Calculations on the (101) CuAl2-type CrSb2 surface (10.6 Å slab) with DFT-PBEsol yield a work function of 4.38 eV.

Calculations on the (11-20) trigonal Si2CGe surface in P3m1 (5.2 Å slab) with DFT-PBEsol yield a work function of 5.15 eV.